Computed values

At the PBEsol level, InScN2 (space group P3m1) (remark: doubtful) shows a hole effective mass mh* harmonically averaged over directions of 0.607 mₑ.
At the PBE+D3 level, GaInAl₂N₄ (gallium indium aluminum nitride) (space group P4/mmm) (pressure: 8 GPa) (remark: doubtful) shows a hole effective mass mh* harmonically averaged over directions of 0.443 mₑ.
At the PBE level, ilmenite-type lithium tantalate shows a hole effective mass mh* harmonically averaged over directions of 1.808 mₑ.
At the PBE level, the Li-Ba-Bi compound LiBaBi (space group P6̄m2) (remark: doubtful) shows a hole effective mass mh* harmonically averaged over directions of 0.091 mₑ.
At the vdW-DF-cx level, a two-dimensional crystal of cesium fluoride shows a hole effective mass mh* harmonically averaged over directions of 1.387 mₑ.
According to PBE, PbCdTe₂ (lead cadmium telluride) (space group Cm) has a hole effective mass mh* harmonically averaged over directions of 0.496 mₑ.
At the PBEsol level, Ga₄B₃P₇ (space group Cm) (uniaxially strained by +3% along [001], zero transverse strain) shows a hole effective mass mh* harmonically averaged over directions of 0.267 mₑ.
According to PBE, ScGaSi₂O₇ (space group C2) has a hole effective mass mh* harmonically averaged over directions of 2.215 mₑ.
At the LDA+U level, HfSi₂GeO₈ (space group P1̄) shows a hole effective mass mh* harmonically averaged over directions of 1.523 mₑ.
According to PBEsol+U, KLaTi2O6 (space group Amm2) (+2.25% shear strain between [100] and [001]) (remark: doubtful) has a hole effective mass mh* harmonically averaged over directions of 1.237 mₑ.
At the revPBE level, Cs₂SnClI₅ (space group I4mm) (remark: doubtful) shows a hole effective mass mh* harmonically averaged over directions of 1.375 mₑ.
According to LDA, Mg₆O₅S (space group P2/m) (uniaxially strained by -2.25% along [010], zero transverse strain) (remark: doubtful) has a hole effective mass mh* harmonically averaged over directions of 0.517 mₑ.
According to PBEsol, NaAuO (space group Cmme) (remark: doubtful) has a hole effective mass mh* harmonically averaged over directions of 1.454 mₑ.
According to LDA, Ga2AlN3 (space group P3m1) has a hole effective mass mh* harmonically averaged over directions of 0.482 mₑ.
At the r2SCAN+D3(BJ)-ATM level, aluminium oxide (space group Pna2₁) ((001) in-plane biaxial strain of -1%) shows a hole effective mass mh* harmonically averaged over directions of 3.066 mₑ, a strain energy Es of 2.676 meV/atom and a mean in-plane stress σ∥ (positive = tensile) of -4.847 GPa.
At the r²SCAN level, Cs₂Tl₂Br₃Cl₃ (space group Fmm2) (uniaxially strained by +1.6% along [010], zero transverse strain) (remark: doubtful) shows a hole effective mass mh* harmonically averaged over directions of 0.573 mₑ.
At the GLLB-SC level, Ta3VO10 (space group Pm) (+2% biaxial strain in the (001) plane) (remark: doubtful) shows a hole effective mass mh* harmonically averaged over directions of 3.445 mₑ.
At the optB88-vdW level, titania (space group P4₂/nmc) (remark: doubtful) shows a hole effective mass mh* harmonically averaged over directions of 1.218 mₑ. As measured, TiO2 (anatase, I41/amd) has a hole mass of 0.8 m_e.
At the RPBE level, Al₃GaSb₂As₂ (space group Fmm2) shows a hole effective mass mh* harmonically averaged over directions of 0.129 mₑ.
At the LDA level, BeCd₄Zn₃Te₈ (beryllium cadmium zinc telluride) (space group Pm) ((100) in-plane biaxial strain of +2%) shows a hole effective mass mh* harmonically averaged over directions of 0.232 mₑ, a strain energy Es of 6.093 meV/atom and a mean in-plane stress σ∥ (positive = tensile) of 1.650 GPa.
According to LDA, YScInN₃ (yttrium scandium indium nitride) (space group P3m1) (remark: doubtful) has a hole effective mass mh* harmonically averaged over directions of 0.425 mₑ.
At the RPBE level, LuVS4 (space group I41/amd) (-3% uniaxial strain along [110], other dimensions held) shows a hole effective mass mh* harmonically averaged over directions of 1.192 mₑ.
At the PBEsol level, Na2SeO3 (space group P321) (+0.75% biaxial strain in the (0001) plane) shows a hole effective mass mh* harmonically averaged over directions of 7.001 mₑ, a strain energy Es of 0.364 meV/atom and a mean in-plane stress σ∥ (positive = tensile) of 0.773 GPa.
According to PW91, Cu₃TeS₃Cl (space group R3m) ((112̄0) in-plane biaxial strain of -0.5%) (remark: doubtful) has a hole effective mass mh* harmonically averaged over directions of 0.912 mₑ.